DFT results

When the reaction Ru(chd)(CO)3 → Ru(chd)(CO)2* + CO* (Ru(chd)(CO)3 = tricarbonyl(1,3-cyclohexadiene)ruthenium) at a full inhibitor layer of ethanol (bound by EtOH → C2H5O* + ½ H2; 5.7 per nm²), less one molecule per cell, on clean ruthenium (0001) surface (1.57 nm² surface unit cell) is calculated with r²SCAN+rVV10 (remark: not checked against measurements; the inhibitors move aside, over an unknown barrier), the reaction energy with the products still adsorbed, referenced to the separated reactants is -2.90 eV.

We ran optB88-vdW//rev-vdW-DF2 on the reaction MoH2(cyclo[CCHCHCHCH])(Cp)* → MoH2(Cp)* + cyclo[CCHCHCHCH]* on Mo(321) (remark: this method puts whole depositions too far uphill) and found that its reaction energy at infinite separation of the adsorbed species is -0.56 eV.

We ran optB88-vdW//r²SCAN+rVV10 on the reaction [C5H15N2Si]* + Ru(tmm)(CO)3 → [C5H15N2Si]Ru(tmm)(CO)2* + CO (Ru(tmm)(CO)3 = tricarbonyl(trimethylenemethane)ruthenium) at a full inhibitor layer of tris(dimethylamino)(methyl)silane (bound by SiMe(NMe2)3 + H* → SiC5H15N2* + C2H7N; 0.7 per nm²) on methylated a-SiO$_{2}$ (SiOCH model) with 2.8 Si-CH$_{3}$ and 1.4 OH per nm² (1.45 nm² surface unit cell) (remark: not checked against measurements; one patch of a glass that a learned potential made; the slab may have a lower form) and found that its reaction energy with the products still adsorbed, referenced to the separated reactants is 0.36 eV and its net reaction energy with reactants and products at infinite separation is 0.68 eV.